| compound | symmetry | system | theory | remark | result |
|---|---|---|---|---|---|
| monoclinic HfO2 | P21/c | interstitial Rh, net spin 1 μB at charge +2 and 0 μB at charge +1 | HISS | the host also self-traps holes; such values missed their lab check | vertical emission energy if radiative (hole capture at charge +1) 1.88 eV; vertical photoionization energy (hole release from charge +2) 3.88 eV |
| silicon-I | - | substitutional palladium impurity (PdSi), total magnetic moment 0 μB for q = 0 and 1 μB for q = -1 | HSE06 hybrid DFT | the spin is unsure; such energies were too low in their lab check | vertical emission energy if radiative (electron capture at charge 0) 0.10 eV; vertical photoionization energy (electron release from charge -1) 0.41 eV; vertical emission energy if radiative (hole capture at charge -1) 0.74 eV; vertical photoionization energy (hole release from charge 0) 1.04 eV |
| IGZO (InGaZnO4) | P2/m | nitrogen-for-oxygen substitution (NO), cation-ordered cell, O site with 3 In + 1 Zn neighbours and average bond length 2.12 Å, M = 0 μB at charge +5, M = 1 μB at charge +4 | DD-r2SCAN | it has rearranged away from the named sites; an unsure charge correction; such values missed their lab check | vertical emission energy if radiative (electron capture at charge +5) 1.79 eV; vertical photoionization energy (hole release from charge +5) 2.29 eV |
| β-silicon nitride | - | platinum interstitial (Pt_i), total magnetic moment 0 μB for q = +2 and 1 μB for q = +1 | DD-r2SCAN | the spin is unsure; a lower electronic state was found; such values missed their lab check | vertical emission energy if radiative (electron capture at charge +2) 4.56 eV; vertical photoionization energy (electron release from charge +1) 6.71 eV; vertical emission energy if radiative (hole capture at charge +1) 0.24 eV; vertical photoionization energy (hole release from charge +2) 2.39 eV |